LuLiTe2(11-20) slab (#164), 6.3 Å thin film
functional: PBEsol
surface energy γ: 0.75 J m⁻²